Simulation summary

DFT (r2SCAN) predicts that YbReSi2O7 (space group C2) has a mean atomic volume of 12 Å^3/atom.